First-principles data

We ran r2SCAN+rVV10 on CsAg2TaTe4 (space group Ama2) and found that its mean Bader charge (Cs) is 0.81 e, its mean Bader charge (Ag) is 0.04 e, its mean Bader charge (Ta) is 1.41 e and its mean Bader charge (Te) is -0.58 e.

When CuCo5 (space group Amm2, No. 38) is calculated with r²SCAN, the mean Bader charge (Co) is 0.02 e and the mean Bader charge (Cu) is -0.12 e.

We ran r2SCAN+rVV10 on PdAgTe4 (space group P2/m, No. 10) and found that its mean Bader charge (Ag) is 0.11 e, its mean Bader charge (Pd) is -0.18 e and its mean Bader charge (Te) is 0.02 e.

We ran r²SCAN on Pt6Pd5Nb (space group Immm, No. 71) and found that its mean Bader charge (Nb) is 1.74 e, its mean Bader charge (Pd) is 0.03 e and its mean Bader charge (Pt) is -0.32 e.

When ZnAu2Cu6 (space group C2/m, No. 12) is calculated with r²SCAN, the mean Bader charge (Cu) is 0.06 e, the mean Bader charge (Au) is -0.44 e and the mean Bader charge (Zn) is 0.50 e.

When BiCo2Sc5 (space group I4/mcm, No. 140) is calculated with r²SCAN, the mean Bader charge (Sc) is 1.32 e, the mean Bader charge (Co) is -2.27 e and the mean Bader charge (Bi) is -2.06 e.

We ran r²SCAN on AgCu7 (space group Fm-3m, No. 225) and found that its mean Bader charge (Cu) is 0.03 e and its mean Bader charge (Ag) is -0.18 e.

We ran r²SCAN on Ni9Ti2Sb (space group P4/mmm, No. 123) and found that its mean Bader charge (Ti) is 1.46 e, its mean Bader charge (Ni) is -0.36 e and its mean Bader charge (Sb) is 0.28 e.

When RuAgK2Br6 (space group R-3m, No. 166) is calculated with r2SCAN+rVV10, the mean Bader charge (K) is 0.89 e, the mean Bader charge (Ag) is 0.56 e, the mean Bader charge (Ru) is 0.91 e and the mean Bader charge (Br) is -0.54 e.

We ran r²SCAN on RuFe4Nb (space group F-43m, No. 216) and found that its mean Bader charge (Nb) is 1.17 e, its mean Bader charge (Fe) is -0.13 e and its mean Bader charge (Ru) is -0.63 e.

We ran r2SCAN+rVV10 on AuFr3Se2 (space group R-3c, No. 167) and found that its mean Bader charge (Fr) is 0.77 e, its mean Bader charge (Au) is -0.29 e and its mean Bader charge (Se) is -1.01 e.

We ran r²SCAN on HgAg2SiSe2S2 (space group C2, No. 5) and found that its mean Bader charge (Ag) is 0.40 e, its mean Bader charge (Hg) is 0.53 e, its mean Bader charge (Si) is 2.43 e, its mean Bader charge (Se) is -0.81 e and its mean Bader charge (S) is -1.07 e.